DFT results

ordered Mg2CdPI0.5Cl2.5 in No. 139 by GGA-PBE → volume 23.0 Å^3/atom
ScY in No. 187 by GGA-PBEsol → volume 27.4 Å^3/atom